| formula | symmetry | theory | arithmetic mean of the Voigt and Reuss shear moduli [GPa] | VRH-averaged elastic modulus E [GPa] | C11 [GPa] | C12 [GPa] | C13 [GPa] | C33 [GPa] |
|---|---|---|---|---|---|---|---|---|
| ordered AlAs0.2Sb0.8 | R3m, no. 160 | MACE-MPA-0 (machine-learned potential) | 25.69 | 66.75 | 93.53 | 37.37 | 33.81 | 101.9 |